First-principles data

formula; space group; theory; elastic stiffness constant C33 [GPa]; elastic stiffness constant C44 [GPa]; Hill-averaged Poisson ratio; polycrystalline P-wave velocity [km s⁻¹]; transverse acoustic velocity vT in polycrystalline form [km s⁻¹]; ΘD (elastic) [K]
SnGeSeTe; R3m; LDA; 55.81; 40.07; 0.225; 3.700; 2.203; 245.2